DFT results

## Ga4BN4As in R3m, same cell size and shape as Al4BN4As
r2SCAN+rVV10 results
near-Fermi-level density of states (DOS, window half-width ≈ 0.2 eV): 0.104 states/eV per atom

## AuPd2CuSn2 in P3m1, -0.5% [1-100] uniaxial strain
DFT-PBEsol results
near-Fermi-level density of states (DOS, window half-width ≈ 0.2 eV): 0.320 states/eV per atom
energy relative to the unstrained structure: 0.100 meV per atom
uniaxial stress σ (positive in tension): -0.324 GPa